Calculated properties

Formula	Space group	Case	Functional	Remark	Isotropic component of the germanium-73 hyperfine tensor [MHz]	Anisotropic ⁷³Ge hyperfine coupling constant b (A∥ = a + 2b) [MHz]
zinc-blende GeSi	-	N_Si center, an ordered alloy, charge 0, spin 1/2, about Td symmetry, nucleus: Ge with 4 Si at 2.40 to 2.41 Å, 8.05 Å from the atom with the most spin, mean of 12 alike	DD-PBE0 on HSE06 geometries	rough, as it's sensitive to the k-mesh; the isotropic part lacks core polarization	-4.98	-0.09
diamond-cubic Ge	No. 227	N_Ge center, at the measured lattice, charge 0, spin 1/2, about C3v symmetry, nucleus: Ge with 4 Ge at 2.44 to 2.49 Å, 2.49 Å from the atom with the most spin, mean of 6 alike	r²SCAN on HSE06 geometries	probably depends on the cell's size; sensitive to the k-mesh; rough, as it's sensitive to the k-mesh; the isotropic part lacks core polarization	-8.06	-0.66
argutite (GeO2)	-	V_Ge-V_O, charge -1, spin 1/2, about Cs symmetry, nucleus: Ge with 6 O at 1.75 to 1.99 Å, 4.3 Å from the atom with the most spin	DD-PBE0 on HSE06 geometries	the isotropic part lacks core polarization	1.31	0.01
diamond cubic Si	-	Ge_Si-Cr_i, charge +1, spin 5/2, about C2v symmetry, nucleus: Ge with 4 Si at 2.39 to 2.47 Å and 1 Cr at 2.78 Å, part of the defect, 2.78 Å from the atom with the most spin	hybrid DFT (HSE06)	the isotropic part lacks core polarization	0.02	-0.70
quartz (O2Si)	No. 154	C_Si-Ge_Si, charge -1, spin 1/2, about C1 symmetry, nucleus: Ge with 4 O at 1.80 to 2.00 Å, part of the defect and with the most spin	DD-PBE0 on HSE06 geometries	this charge is never the stable one; the isotropic part lacks core polarization	-907	-13.5